Simulation summary

[RPBE] IrAl3 (P63/mmc), (10-10) surface (remark: on (10−10), with the saddle 0.13 eV below the gas): DFT-RPBE H2O dissociation barrier starting from the gas-phase molecule = 0.00 eV
[RPBE] AsSc3Te3 (P21/m, #11), (001) surface plane (remark: on (001), O next to Sc, H to Sc and Te): DFT-RPBE H2O dissociation barrier starting from the gas-phase molecule = 0.43 eV, dissociation barrier of adsorbed H2O (RPBE) = 0.95 eV, H2O dissociation TS energy (RPBE) = 0.426 eV, DFT-RPBE energy of side-by-side H2O dissociation products = 0.20 eV